Computed values

We ran LC-ωPBE-D3(BJ)/SMD//B3LYP-D4 on cleavage of the Ge-Ge linkage in the Ge cluster model GeH(OH)$_2$-GeH$_3$ by aqueous F⁻ together with NH$_4$⁺ (3 further explicit waters, etchant at 1 mol/L, its parts already together, an alternative to the lowest path found, associative path) (remark: this method missed its lab check; ωB97M-V's barriers for Ge and SiGe are far above those from measured etch rates) and found that its Gibbs energy barrier at 25 °C (largest rise from the reactants or any minimum reached first) is 139.2 kJ/mol.

We ran RPBE on Ti substituting for Ni at the Σ5 (210)[001] symmetric tilt grain boundary in CsCl-type NiAl (one solute atom per 0.73 nm²) (remark: not checked against measurements) and found that its segregation energy from a substitutional site in bulk NiAl (negative if bound) (most stable site) is -0.92 eV.